Ruddlesden-Popper Ba2SnO4 (No. 139), Bi_Sn center, on 1 of 5 sublattice sites
functional: SOGGA
net spin moment of the cell: 0.968 μB
largest spin moment on one atom: 0.173 μB

MgAgAs-type TiPtGe, vanadium-for-Ge substitution, V doping level: 25%
functional: HSE06
remark: doubtful
net spin moment of the cell: 2.999 μB

GaAl3P3Sb (No. 156), V_Ga^{0} center, 32-atom supercell
functional: mTASK
remark: doubtful: the moment doesn't fit the electron count, so bands are partly filled on this k-mesh
net spin moment of the cell: 1.222 μB
largest spin moment on one atom: 0.352 μB

Na5BrI4 (I4/mmm), Te substituting for I (site 2 of 2), 1 in 12
functional: PBEsol
net spin moment of the cell: 1 μB
largest spin moment on one atom: 0.560 μB

fcc Ni, Sb_Ni center, on 1 of 27 sublattice sites
functional: r2SCAN
remark: doubtful
net spin moment of the cell: 18.06 μB

Mg3Sc4Rh (No. 123), V_Sc^{0} center (13-fold site), 32-atom supercell
functional: MS0
remark: doubtful: a missing or small moment may come from starting with too little spin, or none
net spin moment of the cell: 0.003 μB
largest spin moment on one atom: 0.013 μB

Zn3Ta2O8 (No. 15), Zr_Ta center, on 1 of 4 sublattice sites
functional: r2SCAN+rVV10
net spin moment of the cell: 1 μB
largest spin moment on one atom: 0.164 μB

CoTcCl6 (No. 162), Tc_i^{0} center, 24-atom supercell
functional: rVV10
net spin moment of the cell: 9 μB
largest spin moment on one atom: 2.292 μB